crystal; space group; case; functional; remark; result
a single Ru adatom on Rh(111) under 1.5% of biaxial tension; -; -; GGA-PBEsol; "not checked against measurements; functionals disagree on its spin"; lowest hopping diffusion barrier 0.343 eV
hydrogenated amorphous silicon carbonitride (SiCN:H) with 21% H (modelled as Si46N32C26H28); -; one NH3 molecule; r2SCAN+rVV10; "not checked against measurements; the glass is a bond-switching model; for the intact gas, which may also react with the glass; in some cells counted from a lower form of the glass"; "dissolution energy at the most favourable site (referenced to the free gas, negative for binding, 5-cell median) -0.73 eV; zero-point-corrected solution energy at the lowest-energy site (gas-phase reference, negative when bound, median over 5 cells) -0.68 eV"
gas-phase reaction Ru(tmm)(CO)2 + Si(OH)(NH2)3 → RuH(OSi(NH2)3)(tmm)(CO)2; -; "second reactant: a molecular model of a silanol on nitride; surface modeled: silicon nitride; tmm: trimethylenemethane"; transition-state theory with Eckart tunneling on ωB97M-V//ωB97X-D3(BJ); "not checked against measurements; in ωB97M-V at 300 °C it's limited by the product's own Gibbs energy, so only an upper bound; the pair has a much lower bound form, so the molecule may stay on the site instead; the new group bends back onto the metal, which a surface may not allow; a species has a lower, rearranged form; needs a change of spin, so may be far slower; a species is a high-lying triplet, not what would really form"; "log10 of the per-collision reaction probability for the singlet pathway at 100 °C in the high-pressure limit -20.2; log10 of the per-collision reaction probability for the singlet pathway at 200 °C in the high-pressure limit -17.1; log10 of the per-collision reaction probability for the singlet pathway at 300 °C in the high-pressure limit -15.1; log10 of the per-collision reaction probability for the singlet pathway at 400 °C in the high-pressure limit -13.8"
rutile (100) TiO2/HfO2 SL; -; repeat unit of 3 + 1 cation layers, cell fully relaxed in P2, parent rutile coordinate system; PBEsol on r2SCAN+rVV10 geometries; not checked against measurements; "mean Born dynamical charge of oxygen in the a direction -3.00 e; mean Born effective charge Z*_bb of O -3.02 e; site-averaged BEC of O along c -3.42 e"
decomposition of adsorbed NO to N and O adatoms over Ru/Si-terminated RuSi(110) (CsCl prototype); -; -; RPBE//rev-vdW-DF2; not checked against measurements; reaction energy with each species adsorbed separately -1.01 eV
tricarbonyl(2,3-dimethylbutadiene)ruthenium adsorbed on Mo(110), with half a layer of O in threefold hollows (2×1); -; adsorbed without dissociation, 0.89/nm²; vdW-DF2; at best metastable, as a reacted form is lower in r2SCAN+rVV10; minimum C-Mo distance between adsorbate C and surface Mo 2.36 Å
reaction Ti(N(CH3)2)* → Ti(CH3NCH2)* + H* on Si/Ti-terminated Ti5Si3(0001); -; -; optB88-vdW//rev-vdW-DF2; "the same calculation in rev-vdW-DF2 missed its lab check; the program warned about an electronic state"; intrinsic activation energy of the surface step, from the adsorbed reactant 0.04 eV
amorphous In-Ga-Zn oxide (In:Ga:Zn = 2:1:1); -; "O atom (bonded to 3 In and 1 Ga; 3.69 Å from the defect) at interstitial H (charge +1; as a hydroxyl; nearest metals Ga at 2.5 Å, In at 2.7 Å, In at 3.0 Å, In at 3.3 Å and Zn at 3.5 Å)"; r²SCAN; "such values missed their lab check; a learned potential made the glass"; "NQCC C_Q for ¹⁷O -3.11 MHz; η (EFG) 0.19"
In2O3 in the amorphous state; -; "In atom (with a share of the trapped electrons; neighbours O at 2.16, 2.19, 2.24, 2.28 and 2.36 Å; nearest metal In at 3.07 Å; 1.8 Å from the defect) at an O vacancy (charge 0; the missing O was bonded to 4 In; nearest metals In at 1.6 Å, In at 1.8 Å, In at 2.4 Å, In at 2.5 Å and In at 3.7 Å)"; HSE06 ΔSCF on r2SCAN geometries; "not checked against measurements; a learned potential made the glass"; In 3d core-level binding energy shift relative to the In average in the defect-free film -0.33 eV
a-InGaZnO4 (cooling rate 270 K/ps); -; "O atom (bonded to 1 In, 1 Ga and 1 Zn; 2.93 Å from the defect) at interstitial H (charge -1; as H on metal; nearest metals Ga at 1.6 Å, Zn at 3.0 Å, In at 3.0 Å, Zn at 3.1 Å and Ga at 3.2 Å)"; r²SCAN; "not checked against measurements; a learned potential made the glass; usually not the lowest form at this charge; includes a lasting rearrangement of the glass; without the cell's charged background, about 0.2 eV higher per unit of positive charge; with the core hole its sign may differ"; "O 1s BE shift (initial state only) vs. mean O BE of the defect-free film -0.44 eV; initial-state O 1s core-level binding energy shift relative to the same atom in the defect-free structure -0.10 eV"
cubic GaAs; -; hydrogen-for-arsenic substitution (H_{As}), 1E20 defects/cm3 of charge +2, H relaxes away from the ideal site, phonon scattering by carriers not included; HSE06 (partly with r2SCAN force constants) + T-matrix and Boltzmann transport; "the same calculation in r2SCAN missed its lab check on dopants that give free carriers; the defect's scattering is probably a little low; rough, as an atom is too loosely held to be harmonic"; "200 K lattice thermal conductivity 19.2 W m⁻¹ K⁻¹; 400 K lattice thermal conductivity 12.5 W m⁻¹ K⁻¹; 600 K lattice thermal conductivity 9.59 W m⁻¹ K⁻¹"
4H-SiC; -; magnesium-for-silicon substitution (Mg_{Si}), 4H polytype, charge +1, spin 3/2, on the quasi-cubic site of Si, about C3v symmetry, nucleus: Si with 4 C at 1.88 to 1.89 Å, 2.93 Å from the atom with the most spin; PBEsol on HSE06 geometries; -; Voronoi spin population of the atom -0.001 electrons
dangling bond on a silicon atom with two Si and one O nearest neighbors, in the vicinity of the SiO2/Si(001) interface; -; 1.2 Å into the Si from interface 1, total charge 0, reaction: Si• + HF → Si-F + H; r²SCAN; "one path at one site in one model; the released atom ends up bonded, not free; more than one step, with one saddle converged; only H's modes are counted, with one too many at the saddle; not checked against measurements"; "forward-barrier shift from zero-point motion with hydrogen -0.203 eV; ΔE_ZPE‡ (forward, D) -0.144 eV; zero-point correction to the reverse barrier with hydrogen -0.104 eV; zero-point vibrational energy correction to the reverse activation barrier, deuterium isotope -0.073 eV; ZPE correction to the reaction energy (H) -0.099 eV; ΔZPE of reaction for D -0.070 eV"
orthorhombic HfO2 (space group Pbca, antipolar); -; pinned to the (101) surface mesh of the polar phase at -1% biaxial strain, own lowest-energy film orientation; r2SCAN+rVV10; not checked against measurements; energy above the polar Pca2_1 film -23.8 meV per formula unit
the reaction SiBrCl3* → SiBrCl2* + Cl* on Si-terminated Mo3Si(110); -; -; harmonic transition-state theory on optB88-vdW//rev-vdW-DF2; "the same calculation in rev-vdW-DF2 missed its lab check on barriers; DFT didn't follow the whole path"; "log10 of the reverse reaction rate per site in s⁻¹ at unit coverages and 300 °C -0.6; log10 of the fraction of gas-phase collisions with the surface that lead to reaction at 300 °C -1.2"
amorphous In-Ga-Zn oxide (In:Ga:Zn = 5:1:3); -; O atom (bonded to 3 In and 1 Zn at 2.02 to 2.22 Å), defect-free, quenched sample 2; r2SCAN with semicore states; "such values missed their lab check; a learned potential made the glass"; NQCC C_Q for ¹⁷O 2.77 MHz
Sn in place of Al at the 180° domain wall on (10-10) in wurtzite AlN; -; the zigzag inversion boundary IDB*, charge +1, one defect per 93 Å² of wall; LDA on r2SCAN+rVV10 geometries; "not checked against measurements; uncorrected for its images' field, which can attract the wall"; "defect–domain-wall binding energy (positive = attractive) 0.014 eV; abs(ΔE) between the two domains 0.000 eV"
Y in place of Hf at the 180° domain wall on (010) in polar orthorhombic (Pca21) HfO2; -; with the tetragonal pattern kept and the polar layers in register, charge -1, defect at (0, 0, 0) of the non-polar parent's cell, one defect per 53 Å² of wall; r2SCAN+rVV10; "not checked against measurements; uncorrected for its images' field, which can attract the wall"; "defect–domain-wall binding energy (positive = attractive) 0.025 eV; abs(ΔE) between the two domains 0.000 eV"
polar Pca2₁ phase of HfO2 with 12.5 cat.% Gd and 12.5 cat.% Nb; -; σ = 0, Hf24Gd4Nb4O64 SQS (one configuration), monodomain, direction 1 = longest axis, direction 3 = +P defined from the fluorite structure; HSE; not checked against measurements; "elastic stiffness constant C11 255 GPa; elastic stiffness constant C22 372 GPa; elastic stiffness constant C33 364 GPa; elastic stiffness constant C23 113 GPa; elastic stiffness constant C13 63 GPa; elastic stiffness constant C12 92 GPa"
amorphous oxide of In and Zn in the atomic ratio 1:5; -; "O atom (bonded to 4 Zn; 3.30 Å from the defect) at interstitial H (charge -1; as a hydroxyl; nearest metals Zn at 2.4 Å, Zn at 2.4 Å, Zn at 2.6 Å, Zn at 2.8 Å and Zn at 2.9 Å)"; HSE06 on r2SCAN geometries; "such values missed their lab check; a learned potential made the glass; it may ionize in a larger cell; metals trap two of the electrons, and in HSE06 such forms are almost never as stable as charge +1; includes a lasting rearrangement of the glass"; NQCC C_Q for ¹⁷O 1.10 MHz
amorphous Al2O3 with 7.2 OH per nm²; -; "reaction C2H2N3* + H* → triazole at a full inhibitor layer of 1,2,4-triazole (bound by triazole + OH* → C2H2N3* + H2O; 2.7 per nm²), 1.11 nm² cell"; HSE06-D3(BJ)//r2SCAN+rVV10; "r2SCAN+rVV10 missed its lab check on layers' densities and losses; one patch of a glass that a learned potential made; the slab has a lower form"; "activation energy barrier 2.57 eV; energy change of reaction, with the products still adsorbed 1.09 eV; ΔE_rxn to the separated products 2.99 eV; desorption energy of the gaseous by-product 1.90 eV"
Si2H6* → SiH3SiH2* + H* on acac-precovered Ru(0001) (1.9 acac/nm²); -; 1.59 nm² cell, acac: acetylacetonate; optB88-vdW//rev-vdW-DF2; the same calculation in rev-vdW-DF2 missed its lab check on clean surfaces' barriers; transition-state energy referenced to the vapor-phase reactant -4.30 eV
WC; P-6m2, No. 187; Cl randomly substituted for C, 2.9 defects per 100 lattice sites, i.e. 6% of the C sublattice; GGA-PBEsol; -; "d_min(Cl–Cl) 4.14 Å; minimum interatomic distance r_min for Cl-C pairs 2.79 Å; minimum interatomic distance r_min for Cl-W pairs 2.27 Å; d_min(C–C) 2.80 Å; minimum interatomic distance r_min for C-W pairs 2.13 Å; d_min(W–W) 2.74 Å"
monoclinic ZrO2; -; magnesium-for-zirconium substitution (Mg_{Zr}); r²SCAN; this charge state isn't settled; Bader charge on Mg for defect charge state q = +1 1.77 e
short-circuited Pt(001)/PbTiO3(001)/Pt(001) capacitor with a tetragonal P4mm film; -; 17 cation planes thick, ending in PbO, at -2% biaxial strain, fcc Pt strained to fit the film, abrupt single-domain model, planes counted from the interface that the polarization points away from; r2SCAN+rVV10; not checked against measurements; "out-of-plane polar displacement of cations relative to anions in cation layer 13 0.59 Å; out-of-plane polar displacement of cations relative to anions in cation layer 14 0.43 Å; out-of-plane polar displacement of cations relative to anions in cation layer 15 0.60 Å; out-of-plane polar displacement of cations relative to anions in cation layer 16 0.44 Å; out-of-plane polar displacement of cations relative to anions in cation layer 17 0.61 Å"
gaseous C2F3I; -; name: trifluoroiodoethylene; ωB97M-V without VV10//ωB97X-D3(BJ); not checked against measurements; average static electronic dipole polarizability 9.09 Å^3
Al(CH3)3Cl* + TiCl3* -> Al(CH3)2Cl* + Ti(CH3)Cl3* on γ-TiAl(110) with Al termination; -; -; harmonic transition-state theory on optB88-vdW//rev-vdW-DF2; "the same calculation in rev-vdW-DF2 missed its lab check on barriers; the saddle is only one stage's, and another may be higher; DFT didn't follow the whole path"; "log10 of the forward rate coefficient in s⁻¹ per surface site at 200 °C, for unit coverages of the reactants 12.3; log10 of the forward rate coefficient in s⁻¹ per surface site at 300 °C, for unit coverages of the reactants 12.3; log10 of the forward rate coefficient in s⁻¹ per surface site at 400 °C, for unit coverages of the reactants 12.3; log10 of the reverse reaction rate per site in s⁻¹ at unit coverages and 300 °C 6.9"
amorphous In-Ga-Zn oxide (In:Ga:Zn = 5:1:6); -; "10 O atoms (those within 4 Å of the defect) at an O vacancy (charge 0; the missing O was bonded to 1 In, 1 Ga and 1 Zn; nearest metals Ga at 1.5 Å, Zn at 1.7 Å, In at 2.4 Å, Zn at 3.2 Å and In at 3.7 Å)"; r²SCAN; "not checked against measurements; a learned potential made the glass"; mean initial-state chemical shift in O 1s binding energy with respect to the same sites in the defect-free host -0.13 eV
tetragonal (P42/nmc) ZrO2 with Y on 6.25% of the cation sites, Sc on 6.25% of the cation sites and compensating vacancies on 3.12% of the O sites; -; stress-free, one quasi-random Zr28Y2Sc2O62 cell; HSE06 on r2SCAN+rVV10 geometries; not checked against measurements; calculated band gap (counting any defect levels) 5.59 eV
amorphous oxide with a metal composition of In:Ga:Zn = 2:1:2; -; defects: none; LAK ΔSCF on r2SCAN geometries; "such values missed their lab check; a learned potential made the glass"; "change in the mean binding-energy difference O 1s less In 3d (relative to crystalline In2O3, highest of 4 quenched samples) 0.13 eV; 1-standard-deviation spread of the change in the mean oxygen 1s minus indium 3d binding energy difference over 4 quenched samples 0.06 eV; change in the mean binding-energy difference O 1s less Zn 2p (relative to crystalline ZnO, mean over 4 quenched samples) -0.42 eV; change in the mean binding-energy difference O 1s less Zn 2p (relative to crystalline ZnO, lowest of 4 quenched samples) -0.48 eV; change in the mean binding-energy difference O 1s less Zn 2p (relative to crystalline ZnO, highest of 4 quenched samples) -0.33 eV; 1-standard-deviation spread of the change in the mean oxygen 1s minus zinc 2p binding energy difference over 4 quenched samples 0.06 eV"
ferroelectric orthorhombic (Pca2_1) Hf0.5Zr0.5O2(111) sandwiched between short-circuited Mo(111) electrodes; -; 6 cation planes thick, ordered alloy, bcc Mo strained to fit the film, abrupt single-domain model, polarization counted from cubic fluorite, planes counted from the interface that the polarization points away from; r2SCAN+rVV10; "not checked against measurements; the electrode is strained by up to 7.2%"; "out-of-plane polar displacement of cations relative to anions in cation layer 1 0.18 Å; out-of-plane polar displacement of cations relative to anions in cation layer 2 0.19 Å; out-of-plane polar displacement of cations relative to anions in cation layer 3 0.19 Å; out-of-plane polar displacement of cations relative to anions in cation layer 4 0.19 Å; out-of-plane polar displacement of cations relative to anions in cation layer 5 0.19 Å; out-of-plane polar displacement of cations relative to anions in cation layer 6 0.25 Å"
dipolar dissociation (DD) channel e⁻ + PO2Cl → Cl⁻ + [PO2]⁺ + e⁻ (gas phase); -; -; CCSD(T)//ωB97X-D3(BJ); not checked against measurements; thermochemical threshold E_th(0 K) 10.60 eV